Within r²SCAN+rVV10, amorphous Si87Mg13 oxynitride with 43% N (remark: a learned potential made the glass) is found to have a harmonic lattice specific heat CV at 100 K of 0.217 J/g·K, a harmonic lattice specific heat CV at 150 K of 0.374 J/g·K, a harmonic lattice specific heat CV at 200 K of 0.512 J/g·K, a harmonic lattice specific heat CV at 250 K of 0.630 J/g·K, a harmonic lattice specific heat CV at 300 K of 0.729 J/g·K and a harmonic lattice specific heat CV at 400 K of 0.877 J/g·K.
a-In2O3-ZnO-SnO2 (molar ratio 47.1:32.4:20.6) was studied in r²SCAN+rVV10 (remark: a learned potential made the glass; this method failed its lab check; its conductivities tend to be low), where its thermal conductivity at 100 K from Allen-Feldman theory equals 0.452 W/(m K), its thermal conductivity at 150 K from Allen-Feldman theory equals 0.590 W/(m K), its thermal conductivity at 200 K from Allen-Feldman theory equals 0.685 W/(m K), its thermal conductivity at 250 K from Allen-Feldman theory equals 0.749 W/(m K), its thermal conductivity at 400 K from Allen-Feldman theory equals 0.846 W/(m K) and its thermal conductivity at 500 K from Allen-Feldman theory equals 0.874 W/(m K).
a-B0.53Mg0.47O0.78N0.32 was studied in r²SCAN+rVV10 (remark: a learned potential made the glass), where its harmonic lattice specific heat CV at 500 K equals 1.19 J/g·K and its harmonic lattice specific heat CV at 600 K equals 1.27 J/g·K.
a-Ta2O5–Bi2O3–GeO2 (46 mol% Ta2O5, 31 mol% Bi2O3, 23 mol% GeO2) was studied in r²SCAN+rVV10 (remark: a learned potential made the glass), where its density equals 7.63 g/cm^3.
The F interstitial in InGaZnO4 glass (average over sites) was studied in HSE06 hybrid DFT (remark: this method failed its lab check; a learned potential made the glass; the carrier often lies away from the defect), where its ε(0/-1) − Ev equals 1.10 eV and its Ec − ε(0/-1) equals 1.59 eV.
Within HSE06 hybrid DFT, Gd on the Si site in a-O66.67Si33.33 (remark: this method failed its lab check; a learned potential made the glass; HSE06 spreads holes too much in silica) is found to have a std. dev. of the 0/-1 charge transition level (above VBM, over sites) of 0.40 eV.
amorphous Ta50Y50 oxide was studied in r²SCAN+rVV10 (remark: a learned potential made the glass), where its dielectric constant (electronic part) equals 4.13 and its ε_static equals 21.5.
Within r²SCAN+rVV10, a-O63.64Y18.18Si18.18 (remark: a learned potential made the glass; this method failed its lab check; its conductivities tend to be low) is found to have a thermal conductivity at 600 K from Allen-Feldman theory of 0.870 W/(m K).
a-ZrO2-TiO2-HfO2 (molar ratio 51:39:10) was studied in r²SCAN+rVV10 (remark: a learned potential made the glass), where its dielectric constant (electronic part) equals 5.04 and its ε_static equals 25.9.
Fe45Co31B24 metallic glass (at.%) was studied in r2SCAN meta-GGA (remark: a learned potential made the glass), where its density equals 7.662 g/cm^3, its average number of nearest neighbors per atom equals 12.18, its average nearest-neighbor bond length equals 2.422 Å and its formation energy equals -0.015 eV atom⁻¹.
Within r²SCAN+rVV10, a-Ge29Si13Sb19Se39 (at.%) (remark: a learned potential made the glass; this method failed its lab check; its conductivities tend to be low) is found to have an Allen-Feldman thermal conductivity at 300 K of 0.165 W/(m K) and a thermal diffusivity D at T = 300 K of 0.121 mm²/s.
Within r²SCAN+rVV10, a-Al2O3–P2O5–SiO2–La2O3 (49.6 mol% Al2O3, 21.2 mol% P2O5, 23 mol% SiO2, 6.2 mol% La2O3) (remark: a learned potential made the glass) is found to have a harmonic lattice specific heat CV at 100 K of 0.236 J/g·K, a harmonic lattice specific heat CV at 150 K of 0.376 J/g·K, a harmonic lattice specific heat CV at 200 K of 0.496 J/g·K, a harmonic lattice specific heat CV at 250 K of 0.596 J/g·K, a harmonic lattice specific heat CV at 300 K of 0.677 J/g·K and a harmonic lattice specific heat CV at 400 K of 0.795 J/g·K.